Simulation summary

Ag10Sr3S2F4 [I4/mmm, No. 139]
functional: r2SCAN
ρ_calc: 7.28 g cm⁻³
signed distance to the hull of all other phases (positive above): 18 meV atom⁻¹
DOS at EF: 0.16 per eV per atom

Ga3In2La3O12 [Ia-3d, No. 230]
functional: HSE06
theoretical band gap Eg: 4.57 eV